Calculated properties

When an In atom (with a share of the trapped electrons; neighbours O at 2.08, 2.12, 2.13 and 2.22 Å; nearest metal In at 2.88 Å; 3.37 Å from the defect) at interstitial H (charge -1; as a hydroxyl; nearest metals In at 2.5 Å, Ga at 2.5 Å, Ga at 2.6 Å, Zn at 2.6 Å and In at 3.1 Å) in a-InGaZnO<sub>4</sub> at a low density of 5.53 g/cm³ is calculated with LAK on r2SCAN geometries (remark: such values missed their lab check, which had only other elements; a learned potential made the glass; metals trap two of the electrons, and in HSE06 such forms are almost never as stable as charge +1; includes a lasting rearrangement of the glass), the indium-115 quadrupolar coupling C_Q is -169 MHz and the quadrupole asymmetry parameter η is 0.48.

When an In atom (bonded to 5 O; to 6 O without the defect; 2.74 Å from the defect) at interstitial H (charge -1; as a hydroxyl; nearest metals In at 2.6 Å, In at 2.7 Å, In at 2.7 Å, In at 3.2 Å and In at 3.2 Å) in In<sub>2</sub>O<sub>3</sub> with an amorphous structure is calculated with DFT (r2SCAN) (remark: such values missed their lab check, which had only other elements; a learned potential made the glass; it may ionize in a larger cell; metals trap two of the electrons, and in HSE06 such forms are almost never as stable as charge +1; includes a lasting rearrangement of the glass), the indium-115 quadrupolar coupling C_Q is -268 MHz and the quadrupole asymmetry parameter η is 0.28.